Calculated properties

Calculations on the splitting of surface-bound CH3CH2I into surface-bound CH3CHI and one hydrogen adatom on rhodium (111) precovered with methylcyclopentadienyl at an areal density of 1.9 nm⁻² (supercell area of 1.57 nm²) with harmonic transition-state theory on RPBE//rev-vdW-DF2 (remark: any barrier to entering the layer is left out; only an estimate, as no saddle converged; further bonds break past the saddle) yield a log10 of the reactive sticking probability at 300 °C, assuming no blocking by the layer of -13.5.

With harmonic transition-state theory on r²SCAN+rVV10//rev-vdW-DF2, we obtain for CH3CH2I* → C2H5* + I* on Ir(111) already carrying 11.6 × 10¹⁴ F adatoms/cm² (supercell area of 1.03 nm²) (remark: the same calculation in rev-vdW-DF2 missed its lab check on clean surfaces' barriers; any barrier to entering the layer is left out) a log10 of the reactive sticking probability at 300 °C, assuming no blocking by the layer of 0.0.